crystal  symmetry  case  method  result
Na2HgS2  Ibam, No. 72  -  HSE06  calculated VBM–CBM gap 2.14 eV
CaAu  I41/amd, No. 141  (112)-oriented surface  PBE  WF 3.13 eV